orthorhombic Al₂MgLi₂Te₅ (space group No. 20) was studied in r2SCAN, where its formation enthalpy equals -0.89 eV/atom.